Simulation summary

[r²SCAN ΔSCF] monoclinic HfO2(010) between TiN(001) electrodes with 7.5 more O per nm², Ti atom (bonded to 1 O at 1.95 Å and 5 N at 2.01 to 2.33 Å; 2.4 Å from the defect's centre; in the electrode's outer plane) at an O vacancy (2.1 Å into the monoclinic HfO2(010) from the electrode's outer plane) in a stack (remark: atoms' shifts narrowly missed their lab check; one small model of the interface; includes a wider rearrangement of the stack): defect-induced shift in the Ti 2p binding energy of the same atom = -0.08 eV